Calculated properties

## Ru
DFT-PBE results
a: 2.721 Å
lattice parameter c: 4.298 Å
ρ: 12.18 g/cm³
mean nearest-neighbour distance: 2.662 Å
expt.: a = 2.71 Å (hcp), density = 12.36 g/cm³ (hcp, 293 K, X-ray diffraction)

## Li$_{2}$V$_{3}$SbO$_{8}$ [R$\bar{3}$m, rhombohedral]
PBE+U results
a: 6.033 Å
lattice parameter c: 15.18 Å

## Fe$_{4}$AsP [P4mm, tetragonal]
DFT-PBEsol results
a: 3.491 Å
lattice parameter c: 5.683 Å
ρ: 7.896 g/cm³
mean nearest-neighbour distance: 2.247 Å
shortest center-to-vertex distance in the Fe coordination polyhedron: 2.219 Å
first-shell Fe bond distance (max.): 2.710 Å

## Li$_{2}$CoGeO$_{4}$ [P2/m, monoclinic], uniaxial strain ∥ [010]: +1%
DFT-PBEsol results
a: 5.058 Å
length of lattice vector b: 2.887 Å
lattice parameter c: 5.174 Å
ρ: 4.910 g/cm³
mean nearest-neighbour distance: 1.979 Å
shortest center-to-vertex distance in the Ge coordination polyhedron: 1.875 Å